Computed values

With r²SCAN, we obtain for Ti4Ru5Sn in P4/mmm, no. 123 a CIELAB lightness of 81, a CIELAB a* of 2, a b* of -3 and a C* (CIELAB color) of 3.
Calculations on Ca2Ag7Al12 in P-6, no. 174 with r²SCAN yield a CIELAB lightness of 86, a CIELAB a* of -1, a b* of -2 and a C* (CIELAB color) of 2.
Calculations on WFe2Ni in I-4m2 with r²SCAN yield a CIELAB lightness of 80, a CIELAB a* of 1, a b* of -3 and a C* (CIELAB color) of 3.
With r²SCAN, we obtain for Ti2CrGa in P4/mmm, no. 123 a CIELAB lightness of 78, a CIELAB a* of 0.00, a b* of -4 and a C* (CIELAB color) of 4.
Calculations on TaFe in Pm-3m, no. 221 with r²SCAN yield a CIELAB lightness of 78, a CIELAB a* of 1, a b* of 0.00 and a C* (CIELAB color) of 1.
Calculations on ScPt12Sn3 in P4/mmm, no. 123 with r²SCAN yield a CIELAB lightness of 83, a CIELAB a* of -4, a b* of 2 and a C* (CIELAB color) of 4.
Calculations on Sr2FeGeO6 in Fm-3m with r²SCAN+U yield a CIELAB lightness of 40, a CIELAB a* of 10, a b* of -15 and a C* (CIELAB color) of 18.
Calculations on Sr3AuSn3Bi2 in P-62m, no. 189 with r²SCAN+rVV10 yield a CIELAB lightness of 76, a CIELAB a* of -1, a b* of -8 and a C* (CIELAB color) of 8.
Calculations on Sr3Ca2Al9 in R-3m with r²SCAN yield a CIELAB lightness of 80, a CIELAB a* of -1, a b* of -3 and a C* (CIELAB color) of 3.
With r²SCAN, we obtain for Dy2Ir3Ge5 in Ibam, no. 72 a CIELAB lightness of 71, a CIELAB a* of 0.00, a b* of -1 and a C* (CIELAB color) of 1.
Calculations on BaAu4Al in C2/m, no. 12 with r²SCAN yield a CIELAB lightness of 81, a CIELAB a* of -1, a b* of 3 and a C* (CIELAB color) of 3.
Calculations on In4GaSn4 in P2/m, no. 10 with r²SCAN yield a CIELAB lightness of 94, a CIELAB a* of -1, a b* of -1 and a C* (CIELAB color) of 1.
Calculations on SrNiGe in Pnma with r²SCAN yield a CIELAB lightness of 72, a CIELAB a* of 1, a b* of 8 and a C* (CIELAB color) of 8.
With r²SCAN, we obtain for SrCoRuSi2 in I-4m2 a CIELAB lightness of 71, a CIELAB a* of 2, a b* of 3 and a C* (CIELAB color) of 4.
Calculations on HfMnB4 in P6/mmm with r²SCAN yield a CIELAB lightness of 77, a CIELAB a* of -3, a b* of 5 and a C* (CIELAB color) of 6.
Calculations on Au2SnAs in R-3m, no. 166 with r²SCAN yield a CIELAB lightness of 91, a CIELAB a* of 1, a b* of 1 and a C* (CIELAB color) of 1.